At the r2SCAN+rVV10 level, C$_{14}$H$_{14}$O$_{2}$S$_{2}$ (P$\bar{1}$) shows an elastic constant (C11) of 17.1 GPa, an elastic constant (C12) of 8.1 GPa, an elastic constant (C13) of 12.3 GPa, an elastic constant (C22) of 26.3 GPa, an elastic constant (C23) of 10.2 GPa and an elastic constant (C33) of 16.9 GPa. According to r²SCAN, La2 Ni5 Zn5 (Pmmm) has a mean Bader basin volume (La) of 21.0 Å³, a mean Bader basin volume (Ni) of 15.2 Å³ and a mean Bader basin volume (Zn) of 14.0 Å³. At the r²SCAN level, Cr1 Ir2 Ti3 (P4/mmm) shows a calculated band gap of 0.00 eV. According to r2SCAN with spin–orbit coupling, B12 Mg1 Si2 (Pnma) has a valence spin splitting of 0.00 meV, a valence spin splitting coefficient α of 0.00 eV Å, a conduction spin splitting of 0.00 meV and a conduction spin splitting coefficient α of 0.00 eV Å. At the r²SCAN level, Cu1 Fe3 Pt12 (P4/mmm) shows a magnetisation of 0.71 T and a spin polarisation at Fermi level of -7 %. At the r²SCAN level, MgRhGa4 (Pmma) shows an absorption of a small sphere in water (400 to 700 nm) of 9.4 μm²/μm³ and an absorption of a small sphere in water (700 to 1350 nm) of 3.6 μm²/μm³. According to r2SCAN+U, F6 Li1 Na1 Ni2 (R3) has a hole mass (in the ab plane) of 18 m_e and a hole mass (along c) of 8.6 m_e. According to r2SCAN+rVV10 shifted to the HSE06 gap, Mo2 Se2 Te4 W1 (P3m1) has a calculated onset above band gap of 0.90 eV, an onset of direct absorption at 10 per μm of 1.67 eV, a direct absorption at 589 nm of 32 per μm and an efficiency of an ideal solar cell 0.5 μm thick by direct absorption of 6.3 %.